First-principles data

At the r²SCAN+rVV10 level, HfI4 adsorbed on Ru(0001), with a full layer of H in fcc hollows (coverage 0.99 per nm², intact) shows a net Bader charge on the adsorbate of 0.03 e and a work function change on adsorption of -0.12 eV.
According to r²SCAN+rVV10, SiMe3(OH) adsorbed on bare Si(100), with buckled dimers (p(2×2)) (molecular adsorption, coverage 0.85 nm⁻²) (remark: at best metastable, as a reacted form is lower in r2SCAN+rVV10) has a net Bader charge on the adsorbate of -0.08 e and a vacuum level shift on adsorption of -1.17 eV.
At the r²SCAN+rVV10 level, BMe3 adsorbed on bare W(110) (molecular adsorption, coverage 0.88 nm⁻²) shows a net Bader charge on the adsorbate of -0.73 e and a work function change on adsorption of -0.81 eV.
At the rev-vdW-DF2 level, CH3NH adsorbed on Si-terminated C49-TiSi2(021) (axes a < c < b) shows a net Bader charge on the adsorbate of -0.72 e, a work function change on adsorption (one adsorbate per 1.36 nm²) of -0.42 eV and a highest harmonic wavenumber of the adsorbate of 3283 cm-1.
At the rev-vdW-DF2 level, MoO2Br2 adsorbed on Mo(110) precovered with 5.3 H per nm² (1.12 nm² cell) (remark: it may split as it lands) shows a net Bader charge on the adsorbate of -2.26 e, a work function change on adsorption of -0.31 eV and a highest harmonic wavenumber of the adsorbate of 517 cm-1.
At the rev-vdW-DF2 level, CH3C(CH)CH adsorbed on N-terminated ε-TaN(10-11) shows a net Bader charge on the adsorbate of -1.26 e, a work function change on adsorption (one adsorbate per 1.12 nm²) of -0.16 eV and a highest harmonic wavenumber of the adsorbate of 3033 cm-1.
According to rev-vdW-DF2, CH3 adsorbed on Rh(111) precovered with 4.0 CHC per nm² (1.01 nm² cell) (remark: the surface itself rearranges; the layer rearranges into a lower form than its reference) has a net Bader charge on the adsorbate of -0.13 e, a work function change on adsorption of 0.00 eV and a highest harmonic wavenumber of the adsorbate of 3025 cm-1.
According to r²SCAN+rVV10, CF3COOH adsorbed on amorphous SiO2 with 4.1 OH per nm² (coverage 0.69 per nm², intact) (remark: one small patch, and a learned potential made the glass; the surface is metastable, as it has a lower form) has a net Bader charge on the adsorbate of -0.03 e and a vacuum level shift on adsorption of 0.03 eV.
At the r²SCAN+rVV10 level, pyridine adsorbed on TiN(111), with a full layer of O in the places of the next N (molecular adsorption, coverage 1.08 nm⁻²) (remark: an idealized termination; a bond of the surface opens) shows a net Bader charge on the adsorbate of 0.10 e and a work function change on adsorption of -2.84 eV.
At the r²SCAN+rVV10 level, HfCp(NMe2)3 adsorbed on bare Ta(110) (coverage 0.81 per nm², intact) shows a net Bader charge on the adsorbate of -0.76 e and a work function change on adsorption of -1.88 eV.
At the r²SCAN+rVV10 level, WCl6 adsorbed on bare α-Al2O3(0001) (coverage 0.73 per nm², intact) (remark: at best metastable, as a reacted form is lower in r2SCAN+rVV10) shows a net Bader charge on the adsorbate of -0.13 e and a vacuum level shift on adsorption of -0.28 eV.
According to rev-vdW-DF2, a cyclo[CH(SiI)CHCHCHCH] adsorbate on IrSi(011) with Si termination (axes b < a < c) has a net Bader charge on the adsorbate of 0.00 e, a work function change on adsorption (one adsorbate per 1.57 nm²) of -0.58 eV and a highest harmonic wavenumber of the adsorbate of 3093 cm-1.
According to r²SCAN+rVV10, HF on defective single-layer MoS₂ (unsupported), with 1 in 16 S sites of the top S layer vacant (molecular adsorption, coverage 0.72 nm⁻²) has a net Bader charge on the adsorbate of -0.07 e and a vacuum level shift on adsorption of 0.32 eV.
According to rev-vdW-DF2, Cp adsorbed on Ni/Si-terminated NiSi(111) precovered with 13.0 Si per nm² (1.16 nm² cell) has a net Bader charge on the adsorbate of -1.73 e, a work function change on adsorption of -0.34 eV and a highest harmonic wavenumber of the adsorbate of 3106 cm-1.
At the r²SCAN+rVV10 level, HfCl₄ on aminated m-HfO₂(001) (3.8 bridging NH₂ and 3.8 bridging OH per nm²) (molecular adsorption, coverage 0.95 nm⁻²) (remark: the surface is metastable, as it has a lower form) shows a net Bader charge on the adsorbate of -0.13 e and a vacuum level shift on adsorption of 1.51 eV.
At the rev-vdW-DF2 level, cyclo[CCCH2CHCCCHCH2] adsorbed on Ir(211) shows a net Bader charge on the adsorbate of -0.72 e, a work function change on adsorption (one adsorbate per 1.09 nm²) of -0.70 eV and a highest harmonic wavenumber of the adsorbate of 2983 cm-1.
According to r²SCAN+rVV10, Sn(NMe2)4 adsorbed on amorphous Si3N4 with 4.3 NH2 and 4.3 NH per nm² (molecular adsorption, coverage 0.86 nm⁻²) (remark: partly dissociated, with a bond stretched by over 18%; one small patch, and a learned potential made the glass; the surface is metastable, as it has a lower form; a bond of the surface opens) has a net Bader charge on the adsorbate of -0.12 e and a vacuum level shift on adsorption of -0.16 eV.
At the r²SCAN+rVV10 level, O3 adsorbed on bare CoSi2(111), ending in a Si-Co-Si trilayer (coverage 0.91 per nm², intact) (remark: at best metastable, as a reacted form is lower in r2SCAN+rVV10) shows a net Bader charge on the adsorbate of -1.61 e and a work function change on adsorption of -0.01 eV.
According to r²SCAN+rVV10, HfCp2Cl2 adsorbed on Si0.5Ge0.5(100)-(2×1), with one H on each dimer atom (molecular adsorption, coverage 0.82 nm⁻²) (remark: one random arrangement of the alloy) has a net Bader charge on the adsorbate of -0.02 e and a vacuum level shift on adsorption of -0.32 eV.
According to r²SCAN+rVV10, EtCOOH adsorbed on bare monoclinic WO3(001) (coverage 0.92 per nm², intact) has a net Bader charge on the adsorbate of 0.08 e and a vacuum level shift on adsorption of -0.82 eV.
According to rev-vdW-DF2, CHCHCCH adsorbed on Cu(111) has a net Bader charge on the adsorbate of -0.92 e, a work function change on adsorption (one adsorbate per 0.9 nm²) of -0.65 eV and a highest harmonic wavenumber of the adsorbate of 2982 cm-1.
According to rev-vdW-DF2, Mo(NH)I₄ bound to the (001) face of β-Mo₂N terminated by both molybdenum and nitrogen (remark: a pose with a barely broken bond is lower; close to its periodic image, so may depend on the cell's size; some starts fell apart, so it may be short-lived) has a net Bader charge on the adsorbate of -1.20 e, a work function change on adsorption (one adsorbate per 1.08 nm²) of 0.71 eV and a highest harmonic wavenumber of the adsorbate of 3365 cm-1.
According to rev-vdW-DF2, Ru(CH₂C(CH)CH₂)/RuAl(100) (Al-terminated) has a net Bader charge on the adsorbate of -3.11 e, a work function change on adsorption (one adsorbate per 1.07 nm²) of 0.59 eV and a highest harmonic wavenumber of the adsorbate of 3029 cm-1.
According to rev-vdW-DF2, CoH(PF₃) on the mixed aluminum/cobalt-terminated CoAl (110) surface (remark: a ligand is bound by another atom than usual; the program warned about an electronic state; some starts fell apart, so it may be short-lived) has a net Bader charge on the adsorbate of -0.84 e, a work function change on adsorption (one adsorbate per 0.91 nm²) of -0.11 eV and a highest harmonic wavenumber of the adsorbate of 1480 cm-1.